{"formula": "NaSnN", "sg": "P63mc", "case": "(11-20) surface, 5.0 Å film", "xc": "PBEsol", "average distance from each atom to its closest neighbor [Å]": 2.149, "slab thickness between the outermost nuclei [Å]": 3.780, "closest atom–atom distance [Å]": 2.003}
{"formula": "ordered Ga0.2Al0.8P", "sg": "R3m, #160", "case": "(11-20) face, 7.8-Å-thick slab", "xc": "SCAN", "electron affinity (EA) [eV]": 4.29}